DFT results

When ZnSiSbAs [C2, monoclinic] (superlattice with a 3 + 3 repeat) is calculated with HSE, the formation energy is -0.13 eV per atom.
We ran r²SCAN on Cu2AuGaSe4 [I-42m] and found that its lattice constant a is 5.669 Å, its lattice constant c is 11.06 Å, its density is 6.631 g/cm³, its mean distance to the nearest neighbour is 2.411 Å and its mean distance from Se to its 4 nearest neighbours is 2.437 Å.
When AgInSe2 [R-3m] is calculated with PET-OMat-S (machine-learned potential), the bulk modulus is 60 GPa. In experiments on AgInSe2 (chalcopyrite, I-42d), the bulk modulus is 42 GPa.
We ran PBEsol+DMFT on MgZrCo2Ni2 [Imm2] (1 + 1 superlattice) and found that its largest lasting moment of a d shell in the paramagnet is 0.374 μB, its largest instantaneous moment of a d shell is 1.453 μB and its mass enhancement of the quasiparticles is 1.579.